Within DFT (r2SCAN), Zn2O in Cmc21 is found to have an atomic volume of 13 A^3/atom.